DFT results

formula  case  method  remark  result
an isolated pair of neutral Ar and Sc atoms  lowest electronic state found, the interaction energy over the bare nuclei's repulsion  scalar-relativistic r²SCAN  not checked against measurements  interatomic screening function at 3 Å separation 8.33e-05; interatomic screening function at 3.25 Å separation 5.38e-05; interatomic screening function at 3.5 Å separation 3.26e-05
an isolated pair of neutral Na and Co atoms  lowest electronic state found, the interaction energy over the bare nuclei's repulsion  scalar-relativistic r²SCAN  not checked against measurements  interatomic screening function at 0.15 Å separation 0.355; interatomic screening function at 0.2 Å separation 0.269; interatomic screening function at 0.25 Å separation 0.212; interatomic screening function at 0.3 Å separation 0.172; interatomic screening function at 0.35 Å separation 0.135; interatomic screening function at 0.4 Å separation 0.106
isolated neutral Xe–W atom pair  lowest electronic state found, the interaction energy over the bare nuclei's repulsion  scalar-relativistic r²SCAN  not checked against measurements; lacks spin-orbit coupling, which matters here  interatomic screening function at 1.2 Å separation 0.00294; interatomic screening function at 1.3 Å separation 0.00218; interatomic screening function at 1.4 Å separation 0.00160; interatomic screening function at 1.5 Å separation 0.00117; interatomic screening function at 1.6 Å separation 0.000846; interatomic screening function at 1.8 Å separation 0.000441
isolated neutral Ca–Ba atom pair  lowest electronic state found, the interaction energy over the bare nuclei's repulsion  scalar-relativistic r²SCAN  not checked against measurements; the basis may hold a barely bound electron too tightly  interatomic screening function at 0.6 Å separation 0.0392
isolated neutral Co–As atom pair  lowest electronic state found, the interaction energy over the bare nuclei's repulsion  scalar-relativistic r²SCAN  not checked against measurements  interatomic screening function at 0.6 Å separation 0.0365; interatomic screening function at 0.7 Å separation 0.0250; interatomic screening function at 0.8 Å separation 0.0170
isolated neutral C–In atom pair  lowest electronic state found, the interaction energy over the bare nuclei's repulsion  scalar-relativistic r²SCAN  not checked against measurements  interatomic screening function at 1.6 Å separation 0.000393; interatomic screening function at 1.8 Å separation -0.000747; interatomic screening function at 2 Å separation -0.00135
isolated neutral Zr–Ba atom pair  lowest electronic state found, the interaction energy over the bare nuclei's repulsion  scalar-relativistic r²SCAN  not checked against measurements; r2SCAN's free Zr atom has a configuration that isn't the lowest in CCSD(T)  interatomic screening function at 1.8 Å separation 0.000607; interatomic screening function at 2 Å separation 0.000247; interatomic screening function at 2.2 Å separation 5.94e-05; interatomic screening function at 2.4 Å separation -4.39e-05; interatomic screening function at 2.6 Å separation -9.44e-05
isolated neutral H–N atom pair  lowest electronic state found, the interaction energy over the bare nuclei's repulsion  scalar-relativistic r²SCAN  not checked against measurements  interatomic screening function at 0.6 Å separation 0.0444; interatomic screening function at 0.7 Å separation 0.00882; interatomic screening function at 0.8 Å separation -0.0142; interatomic screening function at 0.9 Å separation -0.0282
isolated neutral Co–Ru atom pair  lowest electronic state found, the interaction energy over the bare nuclei's repulsion  scalar-relativistic r²SCAN  not checked against measurements; r2SCAN's free Co atom has a configuration that isn't the lowest in CCSD(T)  interatomic screening function at 1.5 Å separation 0.000466; interatomic screening function at 1.6 Å separation 0.000179; interatomic screening function at 1.8 Å separation -0.000169; interatomic screening function at 2 Å separation -0.000312
isolated neutral Ca–Cs atom pair  lowest electronic state found, the interaction energy over the bare nuclei's repulsion  scalar-relativistic r²SCAN  not checked against measurements  interatomic screening function at 2 Å separation 0.00101; interatomic screening function at 2.2 Å separation 0.000630; interatomic screening function at 2.4 Å separation 0.000406; interatomic screening function at 2.6 Å separation 0.000271; interatomic screening function at 2.8 Å separation 0.000183; interatomic screening function at 3 Å separation 0.000120
isolated neutral Sc–Rb atom pair  lowest electronic state found, the interaction energy over the bare nuclei's repulsion  scalar-relativistic r²SCAN  not checked against measurements  interatomic screening function at 0.6 Å separation 0.0424; interatomic screening function at 0.7 Å separation 0.0309; interatomic screening function at 0.8 Å separation 0.0228; interatomic screening function at 0.9 Å separation 0.0167; interatomic screening function at 1 Å separation 0.0122; interatomic screening function at 1.1 Å separation 0.00912
isolated neutral K–Bi atom pair  lowest electronic state found, the interaction energy over the bare nuclei's repulsion  scalar-relativistic r²SCAN  not checked against measurements; lacks spin-orbit coupling, which matters here  interatomic screening function at 1.8 Å separation 0.000860; interatomic screening function at 2 Å separation 0.000480; interatomic screening function at 2.2 Å separation 0.000275; interatomic screening function at 2.4 Å separation 0.000116; interatomic screening function at 2.6 Å separation 8.54e-06; interatomic screening function at 2.8 Å separation -6.05e-05
an isolated pair of neutral O and Lu atoms  lowest electronic state found, the interaction energy over the bare nuclei's repulsion  scalar-relativistic r²SCAN  not checked against measurements  interatomic screening function at 1.1 Å separation 0.00306; interatomic screening function at 1.2 Å separation 0.00157; interatomic screening function at 1.3 Å separation 0.000478; interatomic screening function at 1.4 Å separation -0.000316; interatomic screening function at 1.5 Å separation -0.000876
isolated neutral Ne–Tl atom pair  lowest electronic state found, the interaction energy over the bare nuclei's repulsion  scalar-relativistic r²SCAN  not checked against measurements; lacks spin-orbit coupling, which matters here  interatomic screening function at 0.9 Å separation 0.0125; interatomic screening function at 1 Å separation 0.00903; interatomic screening function at 1.1 Å separation 0.00650; interatomic screening function at 1.2 Å separation 0.00459; interatomic screening function at 1.3 Å separation 0.00322; interatomic screening function at 1.4 Å separation 0.00226
isolated neutral Se–Au atom pair  lowest electronic state found, the interaction energy over the bare nuclei's repulsion  scalar-relativistic r²SCAN  not checked against measurements  interatomic screening function at 0.8 Å separation 0.0119; interatomic screening function at 0.9 Å separation 0.00822; interatomic screening function at 1 Å separation 0.00566; interatomic screening function at 1.1 Å separation 0.00385; interatomic screening function at 1.2 Å separation 0.00260; interatomic screening function at 1.3 Å separation 0.00174
an isolated pair of neutral Zn and Mo atoms  lowest electronic state found, the interaction energy over the bare nuclei's repulsion  scalar-relativistic r²SCAN  not checked against measurements  interatomic screening function at 0.3 Å separation 0.133; interatomic screening function at 0.35 Å separation 0.105; interatomic screening function at 0.4 Å separation 0.0828; interatomic screening function at 0.45 Å separation 0.0664; interatomic screening function at 0.5 Å separation 0.0544; interatomic screening function at 0.6 Å separation 0.0350